First-principles data

With DFT (LDA), we obtain for HfPt$_{5}$In [P4/mmm] a bulk modulus of 207 GPa.
With r2SCAN+rVV10, we obtain for Ir$_{2}$In$_{3}$ [P$\bar{3}$m1] a bulk modulus of 156 GPa.